DFT results

At the DFT (r2SCAN) level, the Nb-Ca pair (NbZr–CaZr) in monoclinic O2Zr (charge state -1) (remark: such values missed their lab check, which had only other elements) shows an initial-state Zr 3d core-level binding energy shift relative to the pristine crystal for an atom 3.1 Å from the defect center of -0.36 eV and an initial-state Zr 3d core-level binding energy shift relative to the pristine crystal for an atom 4.2 Å from the defect center of -0.37 eV.